Calculated properties

r²SCAN run on Zr5TiZn6 (Cmmm), (010) surface, 13.8 Å film finished: average nearest-neighbor distance = 2.798 Å, film thickness t from the outermost nuclear positions = 11.76 Å, shortest nearest-neighbor distance = 2.743 Å